Calculated properties

orthorhombic WInO4 (Cmmm), -2% uniaxial strain along [010] by r2SCAN => maximum distance from W to its first-shell neighbors 2.033 Å, mean strain normal to the load axis 0.480 %
orthorhombic Ta3W13 (Amm2), -2% uniaxial strain along [010] by r2SCAN => maximum distance from W to its first-shell neighbors 2.806 Å, mean strain normal to the load axis 0.652 %
orthorhombic WGeO4 (Pnna), -1% biaxial strain in the (001) plane by r2SCAN => maximum distance from W to its first-shell neighbors 2.080 Å, out-of-plane strain ε⊥ for the (001) orientation 0.771 %
orthorhombic ordered W0.75Mo0.25O3 (Pmm2) by r2SCAN => maximum distance from W to its first-shell neighbors 1.901 Å
orthorhombic W3Mo4 (Fmm2), -0.8% uniaxial strain along [001] by r2SCAN => maximum distance from W to its first-shell neighbors 2.748 Å, mean strain normal to the load axis 0.247 %
CrWN2 (Pmm2), +1.6% biaxial strain in the (001) plane by r2SCAN => maximum distance from W to its first-shell neighbors 2.162 Å, out-of-plane strain ε⊥ for the (001) orientation -0.950 %
orthorhombic ordered Ta1.5Nb0.5WAg (Pmm2), at 12 GPa by r2SCAN => maximum distance from W to its first-shell neighbors 2.730 Å, ΔV/V0 -5.349 %
WNi2Si3 (Pmc21), +1.5% biaxial strain in the (100) plane by r2SCAN => maximum distance from W to its first-shell neighbors 2.903 Å, out-of-plane strain ε⊥ for the (100) orientation -1.343 %
monoclinic RuWMoO8 (Cm), +1.5% biaxial strain in the (100) plane by PBEsol => maximum distance from W to its first-shell neighbors 2.060 Å, out-of-plane strain ε⊥ for the (100) orientation -0.810 %
CrB-type WB, +1.6% uniaxial strain along [010] by r2SCAN => maximum distance from W to its first-shell neighbors 2.531 Å, mean strain normal to the load axis -0.534 %
monoclinic WAlO4 (C2/m), +1% biaxial strain in the (100) plane by HSE06 => maximum distance from W to its first-shell neighbors 2.033 Å, out-of-plane strain ε⊥ for the (100) orientation -0.969 %
orthorhombic WTi3O8 (Immm) by r2SCAN => maximum distance from W to its first-shell neighbors 1.984 Å
triclinic CuWO4 (P-1), +2.4% biaxial strain in the (001) plane by r2SCAN => maximum distance from W to its first-shell neighbors 2.203 Å, out-of-plane strain ε⊥ for the (001) orientation -2.262 %
orthorhombic WO3 (Pbcn), -1% biaxial strain in the (001) plane by HSE06 => maximum distance from W to its first-shell neighbors 2.107 Å
monoclinic W5Te8 (C2/m), -0.75% uniaxial strain along [001] by r2SCAN => maximum distance from W to its first-shell neighbors 3.039 Å, mean strain normal to the load axis 0.168 %
orthorhombic WMo3VC5 (Amm2) by r2SCAN => maximum distance from W to its first-shell neighbors 2.187 Å